Computed values

With DFT-PBEsol, we obtain for ErLiNiSn (space group F-43m) a magnetization M of 0.71 μB/atom. With DD-r2SCANH, we obtain for Cu2MnSiS4 (space group I-42m) a magnetization M of 0.62 μB/atom. With DFT-PBEsol, we obtain for the (110) facet of Co₃Ni₂Pd (space group P4/mmm) (3.5 Å thick film) a magnetization M of 1.25 μB/atom. Calculations on KCrS2 (space group P-3m1) with DFT (LDA) yield a magnetization M of 0.75 μB/atom. Calculations on the (100) facet of AgMnZn (space group P4/nmm) (4.2 Å thick film) with DFT (LDA) (remark: doubtful: the cell's symmetry or starting geometry may have kept it from a lower structure) yield a magnetization M of 0.12 μB/atom. Calculations on NpPt (space group Cmcm) with DFT (LDA) yield a magnetization M of 1.90 μB/atom. Calculations on AlFeRuTi (space group F-43m) with DFT (LDA) yield a magnetization M of 0.17 μB/atom. With DFT (LDA), we obtain for the (0001) facet of Co (space group P6/mmm) (3.2 Å thick film) a magnetization M of 1.66 μB/atom. With DFT-r2SCAN, we obtain for a (11-20) film of TaMo2C (about 8 Å thick (on the ordered crystal's own axes), with V for the outermost Mo) a magnetization M of 0.27 μB/atom. With WC, we obtain for the (001) facet of Fe₂Mn (space group Fmmm) (11.9 Å thick film) a magnetization M of 1.69 μB/atom. With DFT-PBEsol, we obtain for the (110) surface of TiVAl2 (space group P4/mmm) (5.8 Å film) a magnetization M of 0.11 μB/atom. With DFT-PBEsol, we obtain for the (100) facet of CoGdSi₃ (space group I4mm) (6.0 Å thick film) a magnetization M of 1.40 μB/atom. Calculations on the (110) facet of HHoO (space group F-43m) (3.7 Å thick film) with PBEsol+SOC yield a magnetization M of 1.29 μB/atom. With DFT-HSE06, we obtain for the (110) facet of Al₄CoRh₅ (space group P4/mmm) (8.3 Å thick film) a magnetization M of 0.30 μB/atom. Calculations on Co₃MnNi₃Pd (space group Pm) with DFT-r2SCAN yield a magnetization M of 1.47 μB/atom. Calculations on Co₅MnNiPd (space group Amm2) with DFT-r2SCAN yield a magnetization M of 1.75 μB/atom.